Calculated properties

Formula	Space group	Case	Method	Remark	Result
Sc5Co2	C2/c	(001) surface, 6.3 Å film	PBEsol	-	average DOS within approximately ±0.2 eV of the Fermi level 1.121 states/eV per atom
VSn₃S₆Se₂	P2/m, no. 10	substitutional In on the Sn site (site 2 of 3), 1 in 6	MACE-MPA-0 (machine-learned potential)	doubtful: it includes the strain energy of another functional's geometry	ΔE_sub 0.31 eV
B11 TiAg(101) surface	P4/nmm, no. 129	5.4 Å film	r²SCAN	-	mean NN distance 2.764 angstrom; film thickness measured between the outermost atomic centers 5.308 angstrom; smallest interatomic separation 2.693 angstrom
ZrO₂	Pbcn, no. 60	-	HSE06	-	me* 1.36 mₑ
baryte (BaSO₄)	-	(100) face, 4.4 Å film	LDA	-	ionization potential (IP) 6.89 eV
MgNi₅P₂	Immm, no. 71	-	HSE06	-	atomic volume 12.1 Å^3/atom
Hf2CrMn3	R-3m	-	PBEsol	-	a 4.960 angstrom; lattice parameter c 11.65 angstrom; theoretical density 11.51 g/cm3; mean NN distance 2.546 angstrom; average distance between Hf and its 16 nearest neighbours 2.901 angstrom
IrNiSi₄	R-3m, no. 166	substitutional Sb on the Si site (4-fold site), 1 in 16	PET-OMat-S (machine-learned potential)	-	ΔE_sub 1.53 eV
LiZnCl3	Cmc21	sheet, 2 layers	LDA	-	me* 0.44 mₑ
LaCuS₂	P2₁/c, no. 14	substitutional I on the S site (3-fold site), 1 in 16	LDA	doubtful: it includes the strain energy of another functional's geometry	ΔE_sub 1.61 eV
B19 VPt(001) surface	Pmma, no. 51	14.2 Å film	PBEsol	-	electron work function 5.14 eV
Sc₅AuCu₄	P4/mmm, no. 123	-	PET-OMAD-S (machine-learned potential)	-	formation energy per atom -0.38 eV/atom
CaSn₂Bi₂	R-3m, no. 166	-	r²SCAN+D3(BJ)	-	average DOS within approximately ±0.2 eV of the Fermi level 0.071 states/eV per atom
TaRhCuGa	F-43m, no. 216	neutral Ta-on-Ga antisite, 32-atom cell, from the pure elements	WC	doubtful: it includes the strain energy of another functional's geometry	formation enthalpy 1.87 eV
Na₂MnNiO₄	P2/m, no. 10	-	r²SCAN	-	a 5.162 angstrom; cell length b 2.948 angstrom; lattice parameter c 5.508 angstrom
Pd₈Ga₂Ge	Immm, no. 71	-	r²SCAN	-	average DOS within approximately ±0.4 eV of the Fermi level 0.401 states/eV per atom